compound	symmetry	case	method	total spin moment m_s of the cell [μ_B]	maximum local spin moment [μ_B]
monoclinic Ba3Sn2O7	P2/m	K at the Ba position (8-fold site), site fraction 1/6	PBEsol+D3(BJ)	0.997	0.199